Calculated properties

Task: estimate the ωB97M-V//ωB97X-D3(BJ) result for the gas-phase conversion of Rh(CH2CHCH2)(CO)2 to Rh(CH3O)(CO)2 via protonolysis by CH3OH with release of CH3CHCH2 (remark: this method missed its lab check on transition metals' reaction enthalpies).
Answer: ΔH_rxn at 298 K 110.1 kJ mol⁻¹, ΔG_rxn (100 °C, 1 bar) 96.6 kJ mol⁻¹, ΔG_rxn (200 °C, 1 bar) 93.4 kJ mol⁻¹, ΔG_rxn (300 °C, 1 bar) 90.3 kJ mol⁻¹ and ΔG_rxn (400 °C, 1 bar) 87.3 kJ mol⁻¹

Q: What does r²SCAN give for an O atom (bonded to 2 In and 2 Zn; 3.57 Å from the defect) at an O vacancy (charge 0; the missing O was bonded to 2 In and 1 Ga; nearest metals Ga at 1.5 Å, In at 1.8 Å, Zn at 3.2 Å, In at 3.3 Å and Zn at 3.4 Å) in amorphous 5:1:6 indium-gallium-zinc oxide (remark: such values missed their lab check; a learned potential made the glass; includes a lasting rearrangement of the glass)?
A: The ¹⁷O NMR quadrupolar coupling parameter C_Q is 4.94 MHz and the asymmetry parameter of the nuclear quadrupole interaction is 0.54.

Task: estimate the r²SCAN+rVV10 result for a coherent, periodic (111) multilayer of perovskite-phase SrTiO3 and CaHfO3 (3 and 1 cation planes in turn, stress-free, space group R3) (remark: not checked against measurements).
Answer: avg. bond distance for Hf 2.057 angstrom, d_min of Hf bonds 2.035 angstrom, effective number of neighbours coordinating hafnium 6, largest Hf displacement magnitude u_max from ideal positions 0.09 angstrom and largest O displacement magnitude u_max from ideal positions 0.42 angstrom

Task: estimate the HSE06 result for the arsenic interstitial in diamond cubic silicon (spin magnetic moments of 0 and 1 μB in charge states +1 and 0, respectively).
Answer: generalised configuration coordinate offset ΔQ between the +1 and 0 charge states 6.93 amu^½ Å and largest atomic displacement between the +1 and 0 charge states 0.65 angstrom

Task: estimate the r²SCAN+rVV10 result for the reaction [C4H9S]* + Ru(dmbd)(CO)3 → [C4H9S]Ru(dmbd)(CO)2* + CO (Ru(dmbd)(CO)3 = tricarbonyl(2,3-dimethylbutadiene)ruthenium) at a full inhibitor layer of butanethiol (bound by BuSH → C4H9S* + ½ H2; 5.6 per nm²), less one molecule per cell, on clean (100) surface of TiN (lateral cell area: 1.78 nm²) (remark: not checked against measurements; a spectator ligand has slipped on or left its metal; the reference layer relaxed to a lower form; the separated products may be too high).
Answer: net reaction energy with reactants and products at infinite separation 2.08 eV

Task: estimate the PBEsol on r²SCAN+rVV10 geometries result for a freestanding (111)-oriented film of R3-phase HfO2 (5 cation layers thick) (indexed on a 5.1 × 5.1 × 5.1 Å cell, with 2 H2O taken up on each face per 44 Å² cell, faces named by its polarization as cut) (remark: the same calculation in r2SCAN+rVV10 missed its lab check; the film left that phase as it relaxed, and what it became depends on the search; rough, as the bare film leaves this phase).
Answer: total-energy change on adsorption per H2O added to the pristine slab (negative if stabilizing) -1.338 eV

Q: What does transition-state theory on rev-vdW-DF2//r²SCAN+rVV10 give for bis(cyclopentadienyl)ruthenium adsorbed on a full inhibitor layer of aniline (bound by aniline → C6H6N* + ½ H2; 5.4 per nm²), less one molecule per cell, on clean Cu(111) surface (1.48 nm² supercell, gas pressure 10 Pa) (remark: not checked against measurements; with estimated vibrations)?
A: The log10 of the equilibrium fractional coverage of the molecular (non-dissociated) precursor state at 250 °C, ignoring its reactions is -8.0.

Q: What does r²SCAN+rVV10 give for Pd/Pd(1 ML)/Mo(110) with the overlayer pseudomorphic, single adatom (remark: this method missed its lab check on metal adatoms; the added element's arrangement is assumed)?
A: The adsorption energy relative to the free atom (negative = bound) is -3.364 eV.

Task: estimate the PBEsol on HSE06 geometries result for a manganese substitutional on silicon in beta-silicon nitride (charge +1, spin 1, about Cs symmetry, nucleus: Mn with 4 N at 1.74 to 1.78 Å, part of the defect and with the most spin).
Answer: site spin magnetisation (Voronoi-cell integration) 1.650 electrons

Q: What does rev-vdW-DF2 give for CCHCHCO adsorbed on the W (110) facet (remark: this method missed its lab check)?
A: The energy of formation from CH4(g), H2O(g) and H2(g) is 2.31 eV.

Task: estimate the rev-vdW-DF2 result for an ordered monolayer of the alcohol C12H26O (R-OH → RO* + ½ H2, R = dodecyl) on bare Ru(0001) surface (5.29 molecules/nm², 1 per cell).
Answer: number of gauche defects in the chains 0 per cell, mean number of adsorbate–substrate bonds 3 per molecule and average length of the bonds between the molecule's oxygen and surface ruthenium 2.18 angstrom

Task: estimate the PBEsol result for Be-substituted polar orthorhombic HfO2 with Be on 6.25% of cation sites and 3.12% of the O sites vacant to compensate it (no applied stress, one quasirandom Hf30Be2O62 supercell, single-domain homogeneous reversal, Pbcm-mediated, O crossing from one side of the cation planes to the other) (remark: the same calculation in r2SCAN+rVV10 missed its lab check; real films switch at far lower fields).
Answer: ideal coercive field from the steepest point of the switching energy profile, forward 21.3 MV/cm and intrinsic Ec from the steepest slope of the path (backward) 14.5 MV/cm

Task: estimate the r²SCAN+rVV10 result for Cr on Zr's site in free-standing monolayer 1T-ZrS2 (remark: depends on the cell's size; not checked against measurements).
Answer: formation energy when neutral (from bcc Cr and hcp Zr) 3.93 eV

Q: What does ωB97M-V without VV10//ωB97X-D3(BJ) give for gaseous TiCl3(OPh) (name: trichloro(phenoxo)titanium)?
A: The net dipole moment is 3.28 D.

Q: What does LDA give for perovskite CaTiO3 with 1 La for Ca and 1 Al for Ti in 8 formula units (one quasi-random cell, stress-free) (remark: not checked against measurements)?
A: The relative energy ΔE referenced to 0.875 perovskite CaTiO3 and 0.125 perovskite LaAlO3 is 31.9 meV per formula unit.

Task: estimate the PBE0-D3(BJ) result for the gas-phase reaction Y(SMe)3 → Y(SMe)2 + SMe (remark: not checked against measurements).
Answer: bond dissociation enthalpy (BDE) at 298 K 368.1 kJ mol⁻¹ and entropy change of the reaction at 298 K and 1 bar 173 J/(mol K)